First-principles data

HSE06 on r2SCAN geometries predicts that a Ga atom (bonded to 4 O; 3.80 Å from the defect) at an O vacancy holding two H (charge 0; as two H on metals; the missing O was bonded to 1 In and 3 Zn; nearest metals Zn at 1.9 Å, In at 2.0 Å, Zn at 2.1 Å, Zn at 2.9 Å and Zn at 3.1 Å) in InGaZnO4 in a low-density amorphous state at 4.75 g/cm³ (remark: such values missed their lab check; a learned potential made the glass) has a quadrupole coupling C_Q of ⁷¹Ga of -8.7 MHz.